Crystal, Symmetry, Case, measured, Functional, Result
Mn8Sb16O33, P1, -, -, r2SCAN+U, Young's modulus 55 GPa
Sr5Ge3, P4/ncc, (101) surface, -, DFT-r2SCAN, work function 2.57 eV
Ta4RePt2, P21/m, (010) surface, -, DFT-r2SCAN, work function 4.71 eV
YNd3Se6, R3, -, -, DFT-r2SCAN, bulk modulus 59 GPa
ε1-Cu3Ge, Pmmn, -, -, revTPSS, energy of formation -0.07 eV per atom
La8Ca4Te15, R3m, NSP calculation, -, r2SCAN+rVV10, density 5.15 g/cm³; cohesive energy 4.68 eV/atom; states at Fermi level 0.217 per eV per atom
K2SbAsF10, P-1, -, -, r2SCAN+rVV10, shear modulus 10 GPa; Young's modulus 25 GPa
Ti14V8SiCH3Se42, R3, -, -, r2SCAN+rVV10, energy of formation -1.08 eV per atom
In2FeCdCu4Te8, P-4, -, -, DFT-r2SCAN, bulk modulus 50 GPa
Pt2Ni4V3, Immm, -, -, DFT-r2SCAN, density 11.65 g/cm³; energy above competing phases 59 meV/atom; cohesive energy 5.24 eV/atom; states at Fermi level 0.81 per eV per atom
NaIr4Si4, P4/mmm, -, -, DFT-r2SCAN, density 11.29 g/cm³; energy above competing phases 113 meV/atom; cohesive energy 5.93 eV/atom; states at Fermi level 0.12 per eV per atom
Hg2Rh2Sc, Cmmm, NSP calculation, -, DFT-r2SCAN, volume 18.4 Å³ per atom
Ti12Hf(0001) surface, P6_3/m, -, -, RPBE, adsorption energy of whole H2O in RPBE -0.68 eV
Cr6Ag11O24, C2/m, -, -, r2SCAN+U, energy of formation -1.11 eV per atom
B20 CoSi, -, -, formation enthalpy -95.9 kJ/mol (298 K), r2SCAN+rVV10, energy of formation -0.50 eV per atom
SrCu2O3, Cmmm, (101) surface, -, r2SCAN+U, surface energy 0.98 J/m²
AlPd4HfMg4(010) surface, Cmmm, sites: 2, -, "RPA, on RPBE's structures", adsorption energy of H in the RPA -0.06 eV
Co4SiSb2, P63/mmc, (10-10) surface, -, DFT-r2SCAN, surface energy 1.39 J/m²
HgSn7S8, Pmc21, -, -, r2SCAN+rVV10, density 5.37 g/cm³; energy above competing phases 42 meV/atom; cohesive energy 3.55 eV/atom
Al2CaON2, Cmc2_1, -, -, DFT-HSE06, calculated band gap 4.35 eV
AlTcTi2, Pmma, -, -, DFT-PBEsol, density 6.08 g/cm³; energy above competing phases 9 meV/atom; states at Fermi level 0.35 per eV per atom
ordered Mg4.5Hg0.5Al2Se8, C2, -, -, DFT-r2SCAN, energy of formation -1.24 eV per atom
ordered IrTe1.5Se1.5(100) surface, Fdd2, -, -, r2SCAN+rVV10, surface energy 0.82 J/m²
Si20S39, P1, -, -, r2SCAN+rVV10, density 2.34 g/cm³; cohesive energy 4.37 eV/atom